B2GP-PLYP-D3(BJ)//ωB97X-D3(BJ) run on dissociative electron capture by MgCl(SH) in the gas phase giving MgCl + SH⁻ (remark: not checked against measurements) finished: thermodynamic threshold energy at 0 K = 1.28 eV
r2SCAN-D4//ωB97X-D3(BJ) run on the gas-phase dissociative ionization e⁻ + BMe2(NHMe) → BMe(NHMe)⁺ + CH3 + 2 e⁻ (remark: not checked against measurements) finished: thermodynamic threshold energy at 0 K = 10.04 eV
PBE0-D3(BJ)//ωB97X-D3(BJ) run on gas-phase electron-impact dissociative ionization ZnF(OH) + e⁻ → F⁺ + Zn(OH) + 2e⁻ (remark: not checked against measurements) finished: thermodynamic threshold energy at 0 K = 22.52 eV
r2SCAN-D4//ωB97X-D3(BJ) run on CH2⁺ formation from an isolated C2H4 molecule (e⁻ + C2H4 → CH2 + CH2⁺ + 2e⁻), parent molecule: ethylene finished: thermodynamic threshold energy at 0 K = 17.49 eV
B2GP-PLYP-D3(BJ)//ωB97X-D3(BJ) run on SH⁺ + Zn + 2e⁻ fragmentation channel of gas-phase Zn(SH) under electron ionization (remark: not checked against measurements) finished: thermodynamic threshold energy at 0 K = 11.49 eV
ωB97M-V//ωB97X-D3(BJ) run on ion-pair dissociation of gaseous Ir(NH2) into Ir⁺ and NH2⁻ by electron impact (remark: not checked against measurements; a ground state's spin is unsure) finished: thermodynamic threshold energy at 0 K = 11.30 eV
B2GP-PLYP-D3(BJ)//ωB97X-D3(BJ) run on the gas-phase dissociative ionization e⁻ + PF5 → PF4⁺ + F + 2 e⁻ (remark: not checked against measurements) finished: thermodynamic threshold energy at 0 K = 13.05 eV
PBE0-D3(BJ)//ωB97X-D3(BJ) run on gas-phase electron-impact dissociative ionization SiCl2BrI + e⁻ → I⁺ + SiCl2Br + 2e⁻ (remark: not checked against measurements) finished: thermodynamic threshold energy at 0 K = 13.37 eV
ωB97M-V//ωB97X-D3(BJ) run on the gas-phase dissociative electron attachment e⁻ + ZnEt(OEt) → Zn(OEt)⁻ + C2H5 (remark: not checked against measurements) finished: thermodynamic threshold energy at 0 K = 1.26 eV
ωB97M-V//ωB97X-D3(BJ) run on gas-phase dissociative ionization e⁻ + Mo(PhEt)(CO) → Mo(CO)⁺ + PhEt + 2 e⁻, PhEt: ethylbenzene (remark: not checked against measurements) finished: thermodynamic threshold energy at 0 K = 8.93 eV
B2GP-PLYP-D3(BJ)//ωB97X-D3(BJ) run on gas-phase ion-pair formation e⁻ + In(SiMe3)Cl2 → InCl2⁻ + SiMe3⁺ + e⁻ (remark: not checked against measurements) finished: thermodynamic threshold energy at 0 K = 5.71 eV
ωB97M-V//ωB97X-D3(BJ) run on ion-pair production in the gas phase (e + SiF2Cl → SiFCl⁺ + F⁻ + e) (remark: not checked against measurements) finished: thermodynamic threshold energy at 0 K = 11.18 eV
B2GP-PLYP-D3(BJ)//ωB97X-D3(BJ) run on gas-phase electron-impact dissociative ionization InHI2 + e⁻ → I⁺ + InHI + 2e⁻ (remark: not checked against measurements) finished: thermodynamic threshold energy at 0 K = 13.09 eV
B2GP-PLYP-D3(BJ)//ωB97X-D3(BJ) run on neutral loss of NH2 on electron ionization of gaseous AsH(NH2) (products: AsH⁺ + NH2 + 2 e⁻) (remark: not checked against measurements) finished: thermodynamic threshold energy at 0 K = 12.20 eV
B2GP-PLYP-D3(BJ)//ωB97X-D3(BJ) run on the gas-phase dissociative electron attachment e⁻ + GeOCl → GeCl⁻ + O (remark: not checked against measurements) finished: thermodynamic threshold energy at 0 K = 2.62 eV
B2GP-PLYP-D3(BJ)//ωB97X-D3(BJ) run on gas-phase electron-impact dissociative ionization C2F3 + e⁻ → F⁺ + C2F2 + 2e⁻, parent molecule: trifluorovinyl radical (remark: not checked against measurements) finished: thermodynamic threshold energy at 0 K = 20.44 eV